## InGaAl2S6 in C2/c
r²SCAN results
m_e* (7° from [100]): 0.29 m0
m_e* (7° from c*): 0.43 m0
effective electron mass in the b direction: 0.45 m0

## rhombohedral NaLi6SbO6 in R-3m
r²SCAN results
DOS effective mass m_d* of the conduction band: 0.49 m0
conduction band effective density of states N_c at 300 K: 8.7e+18 cm⁻³
energy difference between the first and second conduction bands: 3.15 eV
effective mass of holes: 1.8 m0
hole DOS mass m_dh: 2.1 m0
hole effective density of states (Nv) at 300 K: 7.4e+19 cm⁻³

## tetragonal CaCu2SnS4 in I-42m
r²SCAN results
volume per atom: 22.2 A^3/atom

## triclinic C8H10O3 in P-1
r²SCAN+rVV10 results
distance to the convex hull: 168 meV/atom
cohesive energy (E_coh): 4.81 eV atom⁻¹
crystal density: 1.41 g/cc

## tetragonal Y2MnRu5B2 in P4/mbm
r²SCAN results
nearest-neighbour Ru–B distance: 2.23 Å
nearest-neighbour Mn–Ru distance: 2.67 Å
nearest-neighbour Y–B distance: 2.71 Å

## orthorhombic Ca2Au8Zn3Ga in C222
r²SCAN results
free-carrier plasma energy without interband screening: 5.00 eV
smallest eigenvalue of the unscreened plasma frequency tensor: 4.84 eV
lowest plasmon excitation energy: 10.37 eV
−ε_1/ε_2 at 633 nm: 0.84
solar absorptance α_s (opaque): 29 %
light transmittance τ_v of a 10 nm layer: 26 %

## tetragonal MgIn2S4 in I-42m
r²SCAN+rVV10 results
average electron effective mass: 0.24 m0

## monoclinic KBC9N3F5 in P2_1/c
r²SCAN results
linear pressure coefficient of E_g: 2.2 meV/GPa
calculated hydrostatic deformation potential of the gap (dE_g/dlnV): -0.02 eV
calculated volume deformation potential of the minimum direct band gap: -0.02 eV
B: 10.4 GPa

## monoclinic Na5UO5 in C2/m
r²SCAN+U results
largest magnetic moment from the spin density integrated over an atomic sphere: 0.90 μ_B

## Ba2Au3Ga4Sn in P-4m2
r²SCAN results
DOS(E_F) (with SOC): 0.46 per eV per atom

## kagome KV3Sb5
r²SCAN+rVV10 results
abs. cross section per particle volume (small sphere in water, 400–700 nm): 12 μm²/μm³
abs. cross section per particle volume (small sphere in water, 700–1350 nm): 5.2 μm²/μm³

## orthorhombic TaS2 in Fmm2
r²SCAN+rVV10 results
nearest-neighbour Ta–S distance: 2.47 Å